Calculated properties

formula & space group & system & functional & remark & result \\
\hline
atomic H adsorbed on Ru/Si-terminated CsCl-type RuSi(110) precovered with 14.4 H per nm² & - & A = 0.97 nm² & rev-vdW-DF2 & - & q_Bader(ads) -0.15 e; adsorption-induced work function change -0.12 eV; wavenumber of the stiffest harmonic adsorbate mode 1859 1/cm \\
CoH(PF3)2* dissociation to Co(PF3)2* + H* on the CoSi2(110) surface exposing both Co and Si & - & - & optB88-vdW//rev-vdW-DF2 & the same calculation in rev-vdW-DF2 missed its lab check & forward barrier Ea,fwd, referenced to the adsorbed reactant 0.34 eV \\
bare (10-10) surface of GaN & - & ordered monolayer of the thiol C6H6S (R-SH → RS* + H*, R = phenyl, H* on a surface anion) & rev-vdW-DF2 & this kind of calculation missed its lab check & packing density with the lowest energy per molecule among 2.43, 3.04 and 4.06 2.43 molecules/nm² \\
the aqueous cleavage of the Si-O bond of Si(OSiH3)3-OSiH3 (a cluster model of SiO2) by HF with HCl & - & 3 further explicit waters, etchant at 1 mol/L, its parts already together, associative path & PBE0-D3(BJ)/SMD//B3LYP-D4 & this method missed its lab check; the change with temperature is unreliable & log10(k_Eyring/s⁻¹) per bond at 80 °C with 1 mol/L pre-associated etchant -0.4 \\
a-SnO2 & - & one Ar atom, TS geometry at one supercell's bottleneck, centred 1.53 Å from the nearest atom of the empty host, with a closest Ar–O contact of 2.51 Å & r2SCAN+rVV10 & a learned potential made the glass; bonds of the glass change; what the saddle joins is unconfirmed; a lower path may be missing; the top is approximate, as no saddle converged & Ar Bader charge -0.03 e; displacement of the most displaced atom of the amorphous host 1.34 Å; deformation energy of the glass 3.00 eV \\
N dangling bond backed by two Ga and one Al, with the N replaced by Se, near the SiO2/polar Al0.25Ga0.75N interfaces & - & N-face Al0.25Ga0.75N(000-1)/SiO2, interface no. 2, 1.1 Å on the Al0.25Ga0.75N side & HSE06 & one site in one model; shallow levels aren't counted; a charge that is stable in HSE06 wasn't tried in r2SCAN & stable charge state at the VBM of Al0.25Ga0.75N 1 e; favored charge state under n-type-limit conditions, EF = EC of Al0.25Ga0.75N 0.00 e \\
SiH3 adsorbed on Si-terminated MnP-type RhSi(011) (axes b < a < c) precovered with 15.2 Si per nm² & - & 1.58 nm² cell & optB88-vdW//rev-vdW-DF2 & the same calculation in rev-vdW-DF2 missed its lab check on clean surfaces & formation energy relative to SiH4(g) and H2(g) -0.73 eV \\
orthorhombic MoN & Pnma, no. 62 & Mg hopping between interstitial positions, cell edges ordered b < c < a & optB86b-vdW on r2SCAN geometries & not checked against measurements; the perfect host can distort, which makes this less sure & energy barrier for migration parallel to [010] 2.18 eV; 3D migration barrier 2.74 eV; transition-state solution energy of Mg, highest saddle, vs. elemental bulk Mg 9.19 eV \\